| Compound | Case | Theory | Remark | Defect formation energy at the electrode Fermi level, referenced to N2 molecules [eV] |
|---|---|---|---|---|
| interstitial N in a stack of monoclinic HfO2(010) between Mo(110) electrodes with 5.6 more O per nm² | 1.2 Å from the electrode's outer plane at interface 1, 9.4×10¹³ per cm² | LAK | one site in one model; includes another atom's leaving its site; not checked against measurements | -1.62 |